At the r2SCAN+rVV10 with HSE06 band edges level, CdSnAs₂(110)/BAs(110) shows a valence-band offset (CdSnAs₂ minus BAs) of -0.06 eV and a conduction-band offset (CdSnAs₂ minus BAs) of -1.63 eV.
At the r2SCAN+rVV10 with dielectric-dependent hybrid r2SCAN band edges level, ZnGeAs₂(100)/Ge(100), coincidence cell 2 (remark: this method missed its lab check) shows a valence-band offset (ZnGeAs₂ minus Ge) of -0.23 eV and a conduction-band offset (ZnGeAs₂ minus Ge) of 0.13 eV.